[DFT-r2SCAN] trigonal CdMg5Se6 [P31m]: formation energy per atom = -1.35 eV atom⁻¹